Simulation summary

Compound, Space group, Functional, Remark, Formation energy per atom [eV atom⁻¹]
O2 Se1 Sr1 Zr1, No. 123, PBE, -, -2.5
Hg1 Se2, No. 205, LDA, doubtful: it includes the strain energy of another functional's geometry, 0.0
As1 Ga1 In1 N1, No. 156, PBEsol, -, 0.2
SmCrGe3, P63/mmc, PET-OMat-S (machine-learned potential), -, -0.4